* bare W(110), H2 adsorbed on a full inhibitor layer of methanethiol (bound by MeSH → CH3S* + ½ H2; 8.1 per nm²), 1.48 nm² cell: transition-state theory on r2SCAN+rVV10 (remark: this method missed its lab check on layers' densities and losses) decadic logarithm of the molecular desorption rate constant in s⁻¹ at 450 °C 13.1
* clean (100)-oriented TiN surface, tricarbonyl(trimethylenemethane)ruthenium adsorbed on a full inhibitor layer of benzoic acid (bound by PhCOOH → C7H5O2* + ½ H2; 5.6 per nm²), in-plane cell area 1.78 nm²: transition-state theory on optB88-vdW//r2SCAN+rVV10 (remark: not checked against measurements; with estimated vibrations) decadic logarithm of the molecular desorption rate constant in s⁻¹ at 150 °C 12.6